Crystal; Symmetry; Method; Result
Li2Ga2SeS3; C2; r²SCAN; electron effective mass m* 0.35 m₀
Ir4Bi4Te3S; R3; PET-OMAD-S (machine-learned potential); bulk modulus K 121 GPa